DFT results

| crystal | symmetry | functional | result |
|---|---|---|---|
| BiPb2SbO8 | Cmmm, orthorhombic | r2SCAN | electron mass (along b) 0.35 m_e; electron mass (along a) 1.0 m_e; electron mass (along c) 1.2 m_e |
| SrCaMgSbP | Cmc21 | r2SCAN+rVV10 | electron mass (along a) 0.16 m_e; electron mass (along c) 0.85 m_e; electron mass (along b) 1.1 m_e |
| Bi6Ti3MoO18 (bismuth titanium molybdenum oxide) | P1, triclinic | r2SCAN | electron mass (at 2° from b) 1.0 m_e; electron mass (at 3° from a) 9.8 m_e |
| MoTbO4F | P2_1/c, monoclinic | r2SCAN | electron mass (at 4° from a) 2.4 m_e; electron mass (at 4° from the normal to the ab plane) 2.8 m_e; electron mass (along b) 26 m_e |
| CsHfCl5 (cesium hafnium chloride) | Immm, orthorhombic | r2SCAN+rVV10 | electron mass (along a) 0.66 m_e; electron mass (along c) 2.5 m_e; electron mass (along b) 5.0 m_e |
| La2CuFeO6 (lanthanum copper iron oxide) | P2_1/c, monoclinic | r2SCAN+U | electron mass (along b) 1.1 m_e; electron mass (along a) 1.3 m_e; electron mass (normal to the ab plane) 2.0 m_e |
| MgNiPdO4 (magnesium nickel palladium oxide) | Imma, orthorhombic | r2SCAN+U | electron mass (along b) 0.77 m_e; electron mass (along a) 0.90 m_e; electron mass (along c) 1.5 m_e |
| C8H10MnN4O6 | P2_1/c, monoclinic | r2SCAN+rVV10 | electron mass (at 4° from a) 2.5 m_e; electron mass (at 4° from the normal to the ab plane) 12 m_e; electron mass (along b) 25 m_e |
| C6H4Cl2N2O2 | P21/c | r2SCAN+rVV10 | electron mass (along b) 4.0 m_e; electron mass (at 16° from [101]) 4.2 m_e; electron mass (at 15° from [10−1]) 26 m_e |
| KPd2F5 (potassium palladium fluoride) | Pnma, orthorhombic | r2SCAN | electron mass (along c) 9.0 m_e; electron mass (along a) 14 m_e; electron mass (along b) 16 m_e |
| CsCuSe4 (cesium copper selenide) | P2_12_12_1, orthorhombic | r2SCAN+rVV10 | electron mass (along a) 0.28 m_e; electron mass (along b) 41 m_e |
| Zn4As2Se | Cmcm, orthorhombic | r2SCAN | electron mass (along c) 0.13 m_e; electron mass (along b) 0.21 m_e; electron mass (along a) 0.23 m_e |
| NbVO4 (niobium vanadium oxide) | C2/c, monoclinic | r2SCAN+U | electron mass (at 8° from the normal to the bc plane) 1.8 m_e; electron mass (along b) 4.8 m_e; electron mass (at 8° from c) 7.1 m_e |
| Fe2Sr2As2N | C2/m, monoclinic | r2SCAN | electron mass (at 16° from the normal to the ab plane) 0.83 m_e; electron mass (along b) 1.2 m_e; electron mass (at 16° from a) 3.7 m_e |
| Ca2NbWN5 | Cmc21 | r2SCAN | electron mass (along a) 0.79 m_e; electron mass (along b) 2.4 m_e; electron mass (along c) 4.0 m_e |
| HCl3 | P-1, triclinic | r2SCAN+rVV10 | electron mass (at 2° from [1−10]) 0.30 m_e; electron mass (at 20° from [110]) 11 m_e; electron mass (at 12° from the normal to the ab plane) 36 m_e |
| C30H22F10N2O4 | P-1, triclinic | r2SCAN+rVV10 | electron mass (normal to the ac plane) 6.0 m_e |
| Rb5InPb8 | R-3m | r2SCAN | electron mass (in the ab plane) 0.20 m_e; electron mass (along c) 1.7 m_e |
| Na3Ba2UO6 (sodium barium uranium oxide) | C2/m, monoclinic | r2SCAN+U | electron mass (at 19° from the normal to the ab plane) 1.4 m_e; electron mass (at 19° from a) 3.4 m_e; electron mass (along b) 3.6 m_e |
| YInS3 (yttrium indium sulfide) | Ama2, orthorhombic | r2SCAN+rVV10 | electron mass (along a) 0.32 m_e; electron mass (along c) 0.67 m_e; electron mass (along b) 8.1 m_e |
| C10H8Br2N2Pd | C2/c, monoclinic | r2SCAN+rVV10 | electron mass (at 5° from the normal to the bc plane) 1.6 m_e; electron mass (along b) 14 m_e; electron mass (at 5° from c) 21 m_e |
| Al3BC3 | P63/mmc | r2SCAN | electron mass (in the ab plane) 0.67 m_e; electron mass (along c) 0.74 m_e |
| C7H7N5S | C2/c, monoclinic | r2SCAN+rVV10 | electron mass (at 2° from c) 2.1 m_e; electron mass (at 2° from the normal to the bc plane) 7.4 m_e; electron mass (along b) 41 m_e |
| CrI2 | Cmc21 | r2SCAN+U+rVV10 | electron mass (along a) 0.69 m_e; electron mass (along c) 9.3 m_e; electron mass (along b) 24 m_e |
| C3H10N2TeZn | Pbcm | r2SCAN+rVV10 | electron mass (along c) 0.41 m_e; electron mass (along b) 0.50 m_e; electron mass (along a) 2.0 m_e |
| C4H9ClO2S | P2_1/c, monoclinic | r2SCAN+rVV10 | electron mass (at 4° from the normal to the bc plane) 5.2 m_e; electron mass (along b) 5.3 m_e; electron mass (at 4° from c) 8.4 m_e |
| ordered Mg0.5Hg0.25Zn0.25Se | I-42m, tetragonal | r2SCAN+rVV10 | electron mass (in the ab plane) 0.15 m_e; electron mass (along c) 0.19 m_e |
| In4ICl3 | Cmmm | r2SCAN+rVV10 | electron mass (along a) 0.26 m_e; electron mass (along b) 0.36 m_e; electron mass (along c) 0.40 m_e |
| Rb6CaO4 (rubidium calcium oxide) | P6_3mc, hexagonal | r2SCAN | electron mass (in the ab plane) 0.57 m_e; electron mass (along c) 0.51 m_e |
| BaLiSbSe3 | Pbam, orthorhombic | r2SCAN+rVV10 | electron mass (along c) 0.35 m_e; electron mass (along b) 0.39 m_e; electron mass (along a) 1.7 m_e |
| YScSe3 (yttrium scandium selenide) | Pnma, orthorhombic | r2SCAN | electron mass (along c) 0.86 m_e; electron mass (along b) 1.3 m_e; electron mass (along a) 2.3 m_e |
| NbB5O10 | P2_1/c, monoclinic | r2SCAN | electron mass (at 20° from c) 5.6 m_e; electron mass (at 20° from the normal to the bc plane) 6.7 m_e; electron mass (along b) 19 m_e |